Calculated properties

Zn0.67Mg0.33O:Se (wurtzite, 8.33% of anion sites substituted), stress-free, Zn32Mg16O44Se4 SQS supercell, one configuration by r²SCAN+rVV10 (remark: not checked against measurements) -> longitudinal sound speed along c at open circuit 6.61 km/s
4-formula-unit SrTiO3 perovskite supercell with 1 La substituted for Sr and 1 Al for Ti, energetically most favorable arrangement found, (110) epilayer at +2% biaxial strain, P1 space group, pseudocubic frame with a ≤ b by LDA (remark: not checked against measurements; functionals disagree on how polar it is; for one orientation of the dopants; omits the quantum motion that keeps real SrTiO3 non-polar; includes local shifts around the defects) -> mean polar displacement of Ti along a 0.006 Å, mean polar displacement of Ti along b 0.021 Å, mean polar displacement of Ti along c 0.007 Å
H2O adsorbed on Al-terminated θ-CuAl2(001) by optB88-vdW//rev-vdW-DF2 (remark: the same calculation in rev-vdW-DF2 missed its lab check) -> adsorption energy (negative if bound) -0.60 eV
monoclinic hafnium oxide, substitutional vanadium on the Hf site, defect charge +1, conc. 1E20 cm-3, w/o free-carrier scattering, directional avg. by r²SCAN + T-matrix and Boltzmann transport (remark: this method missed its lab check on dopants that give free carriers; the defect's scattering is probably a little low; the host's anharmonic force constants fit less well than usual) -> lattice thermal conductivity at 300 K (with only the defect's force-constant change) 10.3 W/(m K)
N on O's site in amorphous In-Ga-Zn oxide (In:Ga:Zn = 10:1:1), at an O site originally bonded to In at 2.09 Å, In at 2.15 Å, In at 2.26 Å, In at 2.42 Å by DD-PBE0 (remark: a learned potential made the glass; not checked against measurements, and a related check on crystals missed; a single hole may be bound too weakly; one site in one model) -> transition level below conduction band (0/-1) 0.94 eV, transition level above valence band (0/-1) 1.78 eV
CuCl2(001) slab, reaction Cu* + CO(g) → Cu(CO)* at a top Cu atom (originally bonded to 4 Cl), surface unit cell of 1.67 nm² by rev-vdW-DF2//r²SCAN+rVV10 (remark: not checked against measurements; a lower magnetic state may exist; an electron also moves, which the equation doesn't show; its electronic state is in doubt) -> reaction energy of the ligand's uptake -0.02 eV
polar Pca2₁ ZrO2 containing Sr on 3.12% of cation sites together with compensating O-site vacancies on 1.56% of O sites, polar-phase (111) in-plane lattice, ε∥ = -2%, this phase in its lowest-energy epitaxial orientation, single quasirandom Zr31SrO63 supercell by r2SCAN (remark: not checked against measurements) -> energy relative to the polar Pca21 film 0.0 meV per formula unit
4H-silicon carbide, substitutional Ge on the C site, 4H, C(h) site, charge state +2, 2 unpaired electrons, free-carrier scattering neglected, defect concentration 1×10²⁰ cm⁻³, directionally averaged by HSE06 (partly with r²SCAN force constants) + T-matrix and Boltzmann transport (remark: the same calculation in r2SCAN missed its lab check on dopants that give free carriers; the defect's scattering is probably a little low; leaves out scattering by the defect's spin or reorientation; rough, as its electronic state depends on the k-points; the force constants are rough) -> reduction of the lattice thermal conductivity at 300 K 84 %, added thermal resistivity at 300 K 11 m K/kW
an isolated pair of neutral Te and Hf atoms, lowest electronic state found, head-on collision, by centre-of-mass energy by scalar-relativistic LDA (remark: not checked against measurements) -> distance of closest approach (at 300 eV) 0.987 Å, distance of closest approach (at 1000 eV) 0.739 Å, distance of closest approach (at 3000 eV) 0.545 Å
the reaction CO* → C* + O* on Ru(10-15) precovered with 14.8 O per nm², 1.35 nm² cell by harmonic transition-state theory on r²SCAN+rVV10//rev-vdW-DF2 (remark: the same calculation in rev-vdW-DF2 missed its lab check on clean surfaces' barriers; the surface itself rearranges; the layer rearranges into a higher form than its reference, and a lower one may exist; the barrier may be too high, as the path starts above the reactants' lowest state; the search may have missed a lower arrangement of the layer) -> log10 of the backward rate constant in s⁻¹ (300 °C, per site at unit coverages) 5.0
Si-terminated IrSi(011) slab (axes b < a < c) carrying adsorbed HI by detailed balance with unit sticking on optB88-vdW//rev-vdW-DF2 (remark: the same calculation in rev-vdW-DF2 missed its lab check on binding energies; some starts fell apart, so it may be short-lived) -> log10 of the desorption rate constant in s⁻¹ (200 °C) 10.5, log10 of the desorption rate constant in s⁻¹ (300 °C) 11.1, log10 of the desorption rate constant in s⁻¹ (400 °C) 11.6
In-Ga-O in the amorphous phase (In:Ga at. ratio 1:2), O atom (neighbours Ga at 1.85 Å (which has 5 O), Ga at 1.85 Å (4 O), Ga at 1.98 Å (5 O)), quenched, defect-free, sample ID 2 by r²SCAN ΔSCF (remark: not checked against measurements; a learned potential made the glass) -> core-level O 1s binding-energy shift (relative to its element's mean in the defect-free film) 0.25 eV